We ran r2SCAN+SOC on the Ti<sub>4</sub>Pd<sub>4</sub>Au<sub>3</sub>(001) surface (space group I4/mmm, tetragonal) (15.7 Å film) (remark: doubtful: it includes the strain energy of another functional's geometry) and found that its surface energy γ is 2.06 J/m².

When La<sub>3</sub>LuNi<sub>4</sub>Sn<sub>2</sub> (space group Amm2, orthorhombic) is calculated with PET-OMat-S (machine-learned potential), the bulk modulus B is 71 GPa.